DFT results

Within PBE0-D3(BJ), gaseous Sc(tBu)Cl2 is found to have an electric dipole moment of 3.38 D, an E(HOMO) of -6.55 eV, a theoretical HOMO–LUMO gap of 4.49 eV, a zero-point energy (ZPE) of 317.8 kJ/mol, a standard molar entropy S°_m(298 K) of 435 J/(mol K) and a strongest IR band position (harmonic) of 463 cm^-1. Within PBEsol, the band of the antisymmetric deformation of SiH3 bonded to Si (mixed with the scissor of SiH2 bonded to two Si; 3 modes per cell) at the reacting site after the step Si2H6(g) → Si2H5* + H* (at the two atoms of one dimer (bare Si and bare Si)) on clean Si0.25Ge0.75(001)-2×1 (2.5 nm² cell) (remark: not checked against measurements; the product may have lower forms) is found to have an IIR per cell (E ⊥ surface) of 59 km/mol. Within PBEsol, Ca-doped polar orthorhombic ZrO2 (Pca2₁) with Ca on 3.12% of cation sites and charge-compensating vacancies on 1.56% of O sites (biaxially strained (+2%) (111) film, one Zr31CaO63 special quasi-random supercell, monodomain state, direction 1 the long axis and direction 3 the polar axis, with P measured from fluorite) (remark: not checked against measurements) is found to have a C11 of 280 GPa, a C22 of 349 GPa, a C33 of 352 GPa, a C23 of 114 GPa, a C13 of 85 GPa and a C12 of 109 GPa. the hcp Ti(0001) / Al-terminated θ-CuAl2(110) junction (bottom-up, matched 3:1 in-plane cells, ≤ 3% lattice strain, aligned close-packed directions) was studied in RPBE (remark: the same calculation in r2SCAN missed its lab check; an idealized interface), where its Ti/CuAl2 work of adhesion, Ti lower and CuAl2 upper equals 2.91 J/m². a pair of neutral Ca and Ta atoms in vacuum (lowest-energy electronic solution found, vs. two non-interacting atoms) was studied in scalar-relativistic ωB97M-V (remark: not checked against measurements; lacks spin-orbit coupling, which matters here), where its E_int at R = 1 Å equals 142.8 eV, its E_int at R = 1.1 Å equals 92.34 eV, its E_int at R = 1.2 Å equals 60.77 eV, its E_int at R = 1.3 Å equals 40.28 eV, its E_int at R = 1.4 Å equals 26.62 eV and its E_int at R = 1.5 Å equals 17.59 eV. Within RPBE//rev-vdW-DF2, CH3C(O)CC(CH3)O* → CH3CCC(CH3)O* + O* on the Al-terminated RuAl(100) surface (remark: not checked against measurements) is found to have a reaction energy with each species adsorbed separately of 0.49 eV. Slip by 1/3[1-100] on (0001) in BN [No. 186] (glide-set slip) was studied in HSE06 on r2SCAN geometries (remark: not checked against measurements), where its unstable stacking fault energy γ_usf with relaxation only normal to the slip plane equals 3579 mJ/m² and its generalised stacking fault energy at complete slip, with relaxation restricted to the normal direction equals -236 mJ/m². Zr5CSb3 [P63/mcm] (r2SCAN structure) was studied in PBEsol, where its specific Sharvin conductance, (0001) plane equals 0.406 ×10¹⁵ S/m², its specific Sharvin conductance, (10-10) plane equals 0.251 ×10¹⁵ S/m², its specific Sharvin conductance, (11-20) plane equals 0.254 ×10¹⁵ S/m² and its specific Sharvin conductance, (10-11) plane equals 0.358 ×10¹⁵ S/m². Within transition-state theory on ωB97M-V//r2SCAN+rVV10, PH3 adsorbed on a-Si2N2O (NH2: 1.7 nm⁻², OH: 3.4 nm⁻², NH: 3.4 nm⁻²) (1.18 nm² surface unit cell) (remark: not checked against measurements; one patch of a glass that a learned potential made; the slab has a lower form) is found to have an activation energy for molecular desorption from the Arrhenius equation at 250 °C of 0.25 eV, a decadic logarithm of the molecular desorption rate constant in s⁻¹ at 150 °C of 11.4, a decadic logarithm of the molecular desorption rate constant in s⁻¹ at 250 °C of 12.0, a decadic logarithm of the molecular desorption rate constant in s⁻¹ at 350 °C of 12.4 and a decadic logarithm of the molecular desorption rate constant in s⁻¹ at 450 °C of 12.6. Within B2GP-PLYP-D3(BJ)//ωB97X-D3(BJ), the gas-phase dissociative electron attachment e⁻ + HfCl3(NEtMe) → HfCl2(NEtMe)⁻ + Cl (remark: not checked against measurements) is found to have a thermochemical reaction threshold ΔE(0 K) of 4.54 eV. The reaction O-[C4H12NSi]* + HfCl4 → O-HfCl3* + [C4H12NSi]Cl at a full inhibitor layer of bis(dimethylamino)dimethylsilane (bound by SiMe2(NMe2)2 + H* → SiC4H12N* + C2H7N; 2.0 per nm²), less one molecule per cell, on β-Si3N4(0001) with 6.0 OH and 6.0 NH per nm² (1.50 nm² cell) was studied in rev-vdW-DF2//r2SCAN+rVV10 (remark: not checked against measurements; the slab has a lower form), where its ETS relative to the separated reactants equals 2.12 eV, its transition-state energy relative to the adsorbed state equals 3.56 eV, its reaction energy with the products still adsorbed, referenced to the separated reactants equals -0.19 eV and its ΔEr for non-interacting reactants going to non-interacting products equals 0.51 eV. The open step along [1-100] on the (0001) surface of Co [No. 194] (vicinal (1 1 -2 10), 6.1 Å terraces, step height 1 ML, no reconstruction, avg. of 2 alternating steps) was studied in LDA on rescaled PBEsol geometries (remark: the same calculation in r2SCAN+rVV10 missed its lab check), where its E_step per period along the step equals 970 meV and its ledge energy per unit length equals 230.4 meV/Å. A Si atom (bonded to 3 O at 1.62 to 1.64 Å and 1 In at 2.65 Å; 1.3 Å from the defect's centre; 1.2 Å into the amorphous SiO2 from the interface) at an O vacancy (charge 0; 0.4 Å into the amorphous SiO2 from the interface) in a stack of amorphous InGaZnO4 capped with amorphous SiO2 (model no. 2) was studied in r2SCAN ΔSCF on HSE06 geometries (remark: atoms' shifts narrowly missed their lab check; one small model of the interface; includes a wider rearrangement of the stack; the frozen core made Si's shifts 12% too large in test molecules), where its EB − ⟨EB⟩ for Si 2p (average taken inside the amorphous SiO2 without the defect) equals -1.12 eV. Within LAK on r2SCAN geometries, a Ga atom (neighbours O at 1.76, 1.82 and 1.94 Å; H at 1.72 Å; nearest metal Zn at 3.03 Å; 1.72 Å from the defect) at an O vacancy holding one H (charge +1; as H on metal; the missing O was bonded to 1 In and 2 Ga; nearest metals Ga at 1.8 Å, Ga at 1.8 Å, In at 2.2 Å, Zn at 3.4 Å and In at 3.4 Å) in a-InGaZnO4 (low density, 5.53 g/cc) (remark: such values missed their lab check; a learned potential made the glass) is found to have a C_Q(⁷¹Ga) of -30.2 MHz and an EFG asymmetry parameter η of 0.78. Within r2SCAN+rVV10, layered hexagonal (held flat) Al0.67Sc0.33N with Ca on 2.08% of the cation sites and O on 2.08% of the anion sites (stress-free, one quasi-random Al31Sc16CaN47O cell) is found to have a N effective coordination number of 4.5, a mean interatomic distance from N to its bonded neighbors of 2.017 angstrom, an O effective coordination number of 3.6 and a mean interatomic distance from O to its bonded neighbors of 2.014 angstrom. A vacancy on the O sublattice neighboring a N-for-O substitution in monoclinic Ga2O3 (charge +2, spin 1/2, on the O site with 4 Ga at a mean 2.01 Å and the O site with 3 Ga at a mean 1.87 Å, about C1 symmetry, nucleus: Ga with 3 O at 1.83 to 1.87 Å and 1 N at 1.90 Å, 1.9 Å from the atom with the most spin) was studied in PBEsol on HSE06 geometries, where its e²qQ/h for ⁶⁹Ga equals 13.0 MHz and its net unpaired spin inside the atomic Voronoi polyhedron equals 0.000 electrons. CNC(CH2)NC* dissociation into CH2CNC* and CN* on Rh(111) was studied in harmonic transition-state theory on RPBE//rev-vdW-DF2, where its lg(k_fwd/s⁻¹) at 200 °C equals -4.9, its lg(k_fwd/s⁻¹) at 300 °C equals -1.8, its lg(k_fwd/s⁻¹) at 400 °C equals 0.3 and its lg(k_rev/s⁻¹) at 300 °C, site-normalised, unit coverages equals 6.0. Within r2SCAN, an interstitial Cu solute atom in hydrogenated amorphous silicon carbonitride SiCN:H (21% H) (defect charge 0, ensemble average over cells) (remark: the glass is a bond-switching model; charge or spin leaves the guest in some cells; the guest binds to a flaw of the glass in some cells) is found to have a Q_Bader(Cu) at the initial minimum of the migration path of 0.24 e, a total spin moment at the initial state (IS) of the hop of 1 μ_B, a NN distance of Cu (initial state, IS, of the migration path) of 1.60 angstrom and an E_strain of the glass (initial state of migration) of 0.32 eV. Within r2SCAN+rVV10, polar Pca2₁ ZrO2 with cation-site Al and anion-site F fractions of 3.12% and 1.56% respectively (fully relaxed, one Zr31AlO63F SQS, lowest unconstrained polarization switching pathway found for 32 f.u.) is found to have a V/N_cation at the transition state of 33.88 Å^3 and a theoretical band-gap energy (at the transition state) of 4.59 eV. Within ωB97M-V//ωB97X-D3(BJ), the reaction MoF2(OH)(g) + e⁻ → MoF(OH)⁺(g) + F⁻(g) + e⁻ (remark: not checked against measurements) is found to have a thermochemical reaction threshold ΔE(0 K) of 10.04 eV. Within r2SCAN+rVV10, Rh_2 on clean α-MoO3(010) (lowest-energy structure lying parallel to the surface) is found to have a shortest intracluster Rh–Rh distance of 2.53 angstrom, a d_min(O_surf) of 1.99 angstrom, a Bader charge transfer from the cluster to the support (positive when the cluster loses electrons) of 1.03 e, a ms of the cluster (Hirshfeld, net) of 1.8 μ_B and a binding energy of the cluster to the surface, relative to the free cluster in the same frozen geometry (positive if bound) of 5.28 eV. Within binary-encounter-Bethe (BEB) theory on Hartree-Fock orbitals with an ωB97M-V threshold, gaseous guan (name: the neutral radical of the N,N'-diisopropyl-2-dimethylamidoguanidinato ligand) (remark: not checked against measurements) is found to have a total electron impact ionisation cross-section at 70 eV of 27.8 Å², a total electron impact ionisation cross-section at 100 eV of 27.5 Å², a total electron impact ionisation cross-section at 200 eV of 22.1 Å², a total electron impact ionisation cross-section at 500 eV of 13.1 Å² and a total electron impact ionisation cross-section at 1000 eV of 7.96 Å². Within B2GP-PLYP-D3(BJ)//ωB97X-D3(BJ), the gas-phase dissociative ionization e⁻ + PCl2(OSiMe3) → PCl(OSiMe3) + Cl⁺ + 2 e⁻ (remark: not checked against measurements) is found to have a thermochemical reaction threshold ΔE(0 K) of 16.33 eV. gaseous SeCl(OEt) was studied in PBE0-D3(BJ), where its electric dipole moment equals 2.05 D, its E(HOMO) equals -6.63 eV, its theoretical HOMO–LUMO gap equals 4.68 eV, its zero-point energy (ZPE) equals 188.3 kJ/mol, its standard molar entropy S°_m(298 K) equals 360 J/(mol K) and its strongest IR band position (harmonic) equals 1068 cm^-1. bcc W(110) with one adsorbed S atom per cell (114 Å² surface cell) was studied in r2SCAN, where its mean interatomic distance of bonded W–S pairs linking added atoms and substrate equals 2.44 angstrom. lanthanum-substituted HfO2 in the polar oIII phase (Pca2_1, 12.5 cat.% dopant aggregated on neighboring cation sites, compensated by V_O on 3.12% of the O sublattice) (zero stress, Hf28La4O62 supercell, single domain, axis 1 ∥ long axis, axis 3 ∥ P (fluorite reference)) was studied in PBEsol (remark: not checked against measurements; the polar phase is strongly distorted; functionals disagree widely), where its e33 equals -0.73 C m⁻². O vacancy near the amorphous Al2O3/amorphous InGaZn4O7 interface (6.7 Å into the amorphous InGaZn4O7 from interface 2, total charge 0, reaction: the O vacancy + H2 → 2 H on its cations) was studied in r2SCAN (remark: one path at one site in one model; not checked against measurements), where its IS energy referenced to the separated reactants, neutral site and gas-phase H2 equals 0.64 eV and its energy of the transition state with respect to the neutral site plus free H2 equals 1.40 eV. V_O defect in amorphous In-Ga-Zn oxide, In/Ga/Zn = 5/1/3 (model 5 (168 atoms/cell)) was studied in r2SCAN (remark: a learned potential made the glass; not checked against measurements), where its Em (long-range, from the deepest site), q = +2 equals 1.43 eV. Within r2SCAN ΔSCF on r2SCAN+rVV10 geometries, an S atom (bonded to 2 Ni and 2 Al of the surface) of adsorbed atomic S on bare NiAl(110) (coverage 1.08 per nm²) (remark: not checked against measurements) is found to have a work-function-corrected S 2p3/2 binding energy shift vs. S with 2 bonded H neighbours in H2S vapour (Φ of the adsorbate-free surface added) of -3.94 eV, a S 2p3/2 binding-energy shift excluding final-state relaxation, with the pre-adsorption surface work function added (reference: S bonded to 2 H in gas-phase H2S) of 0.50 eV and a screening contribution to the S 2p3/2 binding energy shift with respect to S bound to 2 H in gaseous H2S, with the work function of the adsorbate-free surface added of -4.44 eV. Within r2SCAN+rVV10, In4 cluster on Mo(110) (most favorable stacked or standing-up configuration) is found to have a shortest intracluster In–In distance of 2.89 angstrom, a d_min(Mo_surf) of 2.74 angstrom, a Bader charge transfer from the cluster to the support (positive when the cluster loses electrons) of 0.00 e, a ms of the cluster (Hirshfeld, net) of 0.0 μ_B and a binding energy of the cluster to the surface, relative to the free cluster in the same frozen geometry (positive if bound) of 8.30 eV. a Ge dangling bond (backed by two Ge and one O) near the interface of GeO2 on Ge(001) (0.9 Å into the Ge from interface 1, total charge 0, reaction: Ge-H + H2O → Ge-OH + H2) was studied in r2SCAN+rVV10 (remark: one path at one site in one model; an end point may not be fully relaxed; the path dips below its start; not checked against measurements), where its EIS − [E(neutral passivated site) + E(H2O, gas)] equals 0.05 eV. the Ag dopant in an asymmetrical Σ9 [1-10] (111)/(-1-15) tilt grain boundary of FCC Cu (one impurity atom per 1.00 nm²) was studied in r2SCAN (remark: only its sign was checked against measurements), where its effect of solute on work of separation, per solute atom, Rice-Wang (positive = cohesion-enhancing, negative = embrittling), without solute rearrangement to other surface sites equals -0.15 eV and its ΔW_sep per unit area, no solute redistribution after cleavage equals -0.02 J/m².